Simulation summary

Q: What does DFT (PBEsol) give for Al1 In1 N1 Sb1 (P3m1)?
A: The formation energy per atom is 0.0 eV/atom.

Task: estimate the AM05 result for Cr1 Nb1 Ta1 Ti1 W4 (R-3m) (100% unlike-species pairs, R-3m ordering) (remark: doubtful: it includes the strain energy of another functional's geometry).
Answer: formation energy per atom 0.0 eV/atom

Q: What does r2SCAN meta-GGA give for Cd1 Hg3 Se7 Zn3 (R3m)?
A: The formation energy per atom is -0.5 eV/atom.

Q: What does HSE06 hybrid DFT give for Ag2 Mn1 Sb2 Se6 (C2) (44% unlike-species pairs, C2 ordering) (remark: doubtful: it includes the strain energy of another functional's geometry)?
A: The formation energy per atom is -0.3 eV/atom.

Task: estimate the r2SCAN meta-GGA result for Zr4Si4Te2SeS (Ama2) (remark: doubtful: it includes the strain energy of another functional's geometry).
Answer: formation energy per atom -1.1 eV/atom

Task: estimate the r2SCAN meta-GGA result for KIrS2 (R-3m).
Answer: formation energy per atom -0.9 eV/atom

Task: estimate the r2SCAN+D3(BJ) result for AgC6F5 (pentafluorophenylsilver) (Cmcm).
Answer: formation energy per atom -0.7 eV/atom

Q: What does vdW-DF-C09 give for Pb2TiO3F2 (P4/nmm) (remark: doubtful: it includes the strain energy of another functional's geometry)?
A: The formation energy per atom is -2.6 eV/atom.

Q: What does RPA@PBEsol give for B2 Mn2 Si1 (Cmmm) (remark: doubtful: it includes the strain energy of another functional's geometry)?
A: The formation energy per atom is -0.3 eV/atom.

Q: What does DFT (PBEsol) give for Cd3 S4 Se2 Sn3 (C2/m)?
A: The formation energy per atom is -0.5 eV/atom.

Task: estimate the DFT (PBEsol) result for Ag2 Cu1 In2 Ni1 (P3m1).
Answer: formation energy per atom 0.0 eV/atom

Task: estimate the DFT-LDA result for Co1 Fe1 In1 (I4mm).
Answer: formation energy per atom 0.1 eV/atom

Q: What does r2SCAN meta-GGA give for Al1 Nb1 Pt2 (Fm-3m)?
A: The formation energy per atom is -0.7 eV/atom.

Task: estimate the DFT-LDA result for Al1 Ge1 O6 Ta1 (P4_2nm) (remark: doubtful: it includes the strain energy of another functional's geometry).
Answer: formation energy per atom -2.8 eV/atom

Task: estimate the r2SCAN meta-GGA result for Bi3 Ga1 Se2 Te4 (Imm2).
Answer: formation energy per atom -0.1 eV/atom

Task: estimate the DFT-LDA result for Pb1 Sn2 Te3 (P-3m1).
Answer: formation energy per atom -0.3 eV/atom

Q: What does TM give for Br1 Cl3 Sn1 (Pmn2_1) (remark: doubtful: it includes the strain energy of another functional's geometry)?
A: The formation energy per atom is -1.0 eV/atom.

Q: What does DFT-LDA give for Ag1 Au1 O4 Sr2 (C2/m)?
A: The formation energy per atom is -1.9 eV/atom.

Task: estimate the DFT (PBEsol) result for ilmenite-type MgSnO3 (R-3).
Answer: formation energy per atom -2.2 eV/atom

Q: What does r2SCAN+rVV10 give for CaY3Al8 (R3m) (remark: doubtful: it includes the strain energy of another functional's geometry)?
A: The formation energy per atom is -0.5 eV/atom.

Task: estimate the SevenNet-l3i5 (machine-learned potential) result for N4 Ru1 W3 (Fmm2).
Answer: formation energy per atom 0.0 eV/atom

Task: estimate the BEEF-vdW result for Ca1 In4 Pd1 (Cmcm) (remark: doubtful: it includes the strain energy of another functional's geometry).
Answer: formation energy per atom -0.4 eV/atom

Task: estimate the HSE06 hybrid DFT result for Ca1 H1 Mn1 P1 (P6_3mc) (remark: not the ground state; doubtful: it includes the strain energy of another functional's geometry).
Answer: formation energy per atom -0.6 eV/atom

Q: What does DFT (PBEsol) give for ordered Mg0.2Hg0.4Zn0.4Se (R3m)?
A: The formation energy per atom is -0.6 eV/atom.

Q: What does HSE06 hybrid DFT give for Nb2RuMo (P4/mmm) (remark: doubtful: it includes the strain energy of another functional's geometry)?
A: The formation energy per atom is -0.4 eV/atom.

Task: estimate the SCAN result for Ga12 Y1 (Fm-3m) (remark: doubtful: it includes the strain energy of another functional's geometry).
Answer: formation energy per atom 0.0 eV/atom

Task: estimate the DFT (PBEsol) result for Ge2 Pd7 Si2 (P3m1).
Answer: formation energy per atom -0.5 eV/atom

Q: What does r2SCAN+rVV10 give for Ge2 Ir3 Si2 Zr1 (Pm)?
A: The formation energy per atom is -0.4 eV/atom.

Q: What does rVV10 give for Al2 Se5 (C2/m)?
A: The formation energy per atom is -0.6 eV/atom.

Task: estimate the mBEEF result for ordered ScAs0.5Sb0.5 (R-3m).
Answer: formation energy per atom -1.2 eV/atom

Q: What does rMS-RPBEl give for Ce1 Co1 Ir1 Si2 (I-4m2)?
A: The formation energy per atom is -0.9 eV/atom.

Q: What does r2SCAN meta-GGA give for Fe3 Ni4 Si1 (I4/mmm)?
A: The formation energy per atom is -0.2 eV/atom.